Simulation summary

HISS gives HfIn$_{2}$Zn (space group I$\bar{4}$m2) a Debye temperature (elastic) of 282.2 K.
DFT-PBEsol predicts that ScTaP2 (space group P4/mmm) has a Debye temperature (elastic) of 440.2 K.
HISS predicts that Cd$_{2}$BiSbO$_{6}$ (space group R$\bar{3}$) has a Debye temperature (elastic) of 422.9 K.
DFT-PBEsol predicts that Sc4In2AlN7 (space group R3m) has a Debye temperature (elastic) of 704.5 K.
DFT-PBEsol predicts that In$_{2}$Te (space group P$\bar{3}$m1) has a Debye temperature (elastic) of 169.7 K.
DFT-PBEsol predicts that CGe3Si8 (space group P3m1) has a Debye temperature (elastic) of 511.0 K.
DFT-PBEsol predicts that Cd2BeS2Te (space group I-4m2) has a Debye temperature (elastic) of 219.7 K.
DFT-PBEsol predicts that Al$_{4}$PtNi (space group Cmmm) has a Debye temperature (elastic) of 260.0 K.